Computed values

When Ti substituting for Rh at the Σ3 (112)[1-10] symmetric tilt grain boundary in RhAl with the CsCl structure (areal solute density 1/0.87 nm⁻²) is calculated with DFT (r2SCAN) (remark: not checked against measurements), the energy of the solute at its most stable segregation site minus that on a substitutional site in bulk RhAl is -0.68 eV.